Computed values

compound  space group  system  method  surface formation energy [J m-2]
monoclinic In3PdMg  P21/c  (100) facet  r2SCAN+rVV10  0.8